DFT results

[SevenNet-0 (machine-learned potential)] SnTaNbS4O2 [Cm] (remark: doubtful: the cell and its end members may not have kept one structure): ΔE_mix vs. Cm SnTaNbO6 and Cm SnTaNbS6 = -57.67 meV/atom